Simulation summary

trigonal Zn₂Au₂MgBa(101̄0) surface in P3̄m1, 11.7 Å film
functional: optB88-vdW
theoretical E_gap: 0.00 eV

hexagonal CuSrAs(112̄0) surface in P6̄m2, 8.3 Å film
functional: HSE06 hybrid DFT
remark: doubtful: this k-mesh is coarse for a metal
VBM depth below vacuum: 3.57 eV

rhombohedral ordered HfTa₀.₅Nb₀.₅C₂ in R3̄m
functional: r2SCAN meta-GGA
average DOS within approximately ±0.4 eV of the Fermi level: 0.279 states/eV per atom

rhombohedral HgCd₅Se₆ in R3, P_Se defect (site 3 of 4), 1 in 12
functional: r2SCAN meta-GGA
substitution energy: 2.31 eV

La5CS4 in I4/m, (110) surface, 12.9 Å film
functional: MACE-MPA-0 (machine-learned potential)
specific surface energy: 0.70 J m⁻²

Mn4RhCo3 in I4/mmm
functional: BEEF-vdW
remark: doubtful: it includes the strain energy of another functional's geometry
formation energy: -0.07 eV atom⁻¹

tetragonal GaScY(100) surface in P4/nmm, 8.5 Å film
functional: DFT-LDA
remark: doubtful: it includes the strain energy of another functional's geometry
specific surface energy: 1.37 J m⁻²

tetragonal ordered Ta₀.₅Nb₀.₅Te₄ in P422
functional: DFT (PBEsol)
ΘD (elastic): 184.2 K

hexagonal SnNi₂Sb(112̄0) surface in P6̄m2, 7.8 Å film
functional: r2SCAN meta-GGA
average DOS within approximately ±0.2 eV of the Fermi level: 0.706 states/eV per atom

triclinic Pt₅Nb₄Ge₅ in P1, neutral Oᵢ defect, 28-atom cell, from the pure elements
functional: SevenNet-0 (machine-learned potential)
formation energy E_f: -1.66 eV

rhombohedral La₈SbP₃Te₄ in R3̄m, neutral V_Te defect (site 2 of 2), 32-atom cell, from the pure elements
functional: MS-PBEl
remark: doubtful: it includes the strain energy of another functional's geometry
formation energy E_f: 4.05 eV

monoclinic Al₄In₃As₄Sb₃ in Cm, Mg_Al defect (site 4 of 4), 1 in 12
functional: DFT (PBEsol)
substitution energy: 0.21 eV

monoclinic In₃Pd₂Sr₂(001) surface in C2/m, 20.9 Å film
functional: HSEsol
theoretical E_gap: 0.00 eV

rhombohedral Zn₄AgAu₂(101̄1) surface in R3̄m, 11.1 Å film
functional: r2SCAN meta-GGA
work function φ: 4.11 eV

NiAs-type CuSn in P6₃/mmc, As_Cu defect, 1 in 16
functional: SOGGA
average DOS within approximately ±0.4 eV of the Fermi level: 0.359 states/eV per atom

ZrTi2O6 in C2, neutral O vacancy (site 1 of 3), 36-atom cell
functional: r2SCAN meta-GGA
theoretical largest gap near EF: 3.007 eV
theoretical occupied-unoccupied gap: 1.243 eV

Ga₂Cs₂As₂O, slab model of the (110) surface, about 8 Å thick (on the ordered crystal's own axes), with Rb for the outermost Cs
functional: DFT (PBEsol)
electron affinity: 2.12 eV

trigonal VMnKF₆(112̄0) surface in P312, 10.9 Å film
functional: DFT (PBEsol)
VBM depth below vacuum: 4.36 eV

rhombohedral AgReF₆ in R3̄
functional: DFT (PBEsol)
average DOS within approximately ±0.4 eV of the Fermi level: 0.504 states/eV per atom
spin polarisation of the electronic states near the Fermi level: 99.83 %
highest spin magnetic moment among all atomic sites: 1.096 Bohr magnetons

monoclinic ordered Sc₀.₅Ga₀.₅N in C2/m, neutral V_Ga defect, 32-atom cell, from the pure elements
functional: DFT-LDA
remark: doubtful: it includes the strain energy of another functional's geometry
formation energy E_f: 5.15 eV

cubic MoV₂Ti in Fm3̄m
functional: r2SCAN meta-GGA
average DOS within approximately ±0.2 eV of the Fermi level: 1.725 states/eV per atom
mean Fermi velocity ⟨vF⟩: 3.644 10⁵ m/s

hexagonal Cu₂Au₇ in P6̄2m, neutral V_Cu defect, 27-atom cell, Au-rich
functional: r2SCAN meta-GGA
formation energy E_f: 0.40 eV

orthorhombic Cu₃Pt₆WMo₂ in Cmmm
functional: HSE06 hybrid DFT
remark: doubtful: it includes the strain energy of another functional's geometry
energy relative to the composition-weighted average of WPt₂Cu and MoPt₂Cu in their P4/mmm forms: -2.197 meV per atom

orthorhombic Pd₂GdSi(100) surface in Pnma, 11.0 Å film
functional: DFT (PBEsol)
mean nearest-neighbour distance: 2.560 Å
slab thickness between the outermost nuclei: 9.497 Å
minimum nearest-neighbour distance: 2.411 Å

orthorhombic Pt₂B(010) surface in Pnnm, 8.4 Å film
functional: HSE06 hybrid DFT
remark: doubtful: it includes the strain energy of another functional's geometry
specific surface energy: 2.06 J m⁻²

Rb2AgVSe4 in Fddd, (100) surface, 5.9 Å film
functional: r²SCAN+rVV10
remark: doubtful: it includes the strain energy of another functional's geometry
specific surface energy: 0.75 J m⁻²

triclinic Ti₅O₉ in P1̄, In_Ti defect (site 1 of 6), 1 in 10
functional: BEEF-vdW
average DOS within approximately ±0.4 eV of the Fermi level: 0.429 states/eV per atom
spin polarisation of the electronic states near the Fermi level: 47.92 %
total spin moment per cell: 2.992 Bohr magnetons
highest spin magnetic moment among all atomic sites: 0.517 Bohr magnetons

monoclinic ZnRb₂AsH(100) surface in P2₁/m, 13.4 Å film
functional: HSE12s
electron affinity: 0.86 eV

tetragonal Rh₈Nb(001) surface in I4/mmm, 5.7 Å film
functional: DFT (PBEsol)
specific surface energy: 2.91 J m⁻²

tetragonal Pt₉Hf₂Sb in P4/mmm
functional: r²SCAN+D3(BJ)-ATM
average DOS within approximately ±0.4 eV of the Fermi level: 0.365 states/eV per atom

tetragonal Al₄Ti₂Y(100) surface in I4/mmm, 6.8 Å film
functional: r2SCAN meta-GGA
mean nearest-neighbour distance: 2.697 Å
slab thickness between the outermost nuclei: 5.987 Å
minimum nearest-neighbour distance: 2.615 Å

monoclinic SnSe₅ in C2/m, Pb_Sn defect, 1 in 6
functional: r²SCAN+D3(BJ)
substitution energy: 1.00 eV